Within r2SCAN meta-GGA, monoclinic KBa2ReN4 in P21 is found to have a calculated direct gap Eg,dir with spin-orbit coupling included of 3.00 eV. Within r²SCAN+rVV10, BaSrSn2Se4 in P2/m is found to have a calculated direct gap Eg,dir with spin-orbit coupling included of 1.20 eV.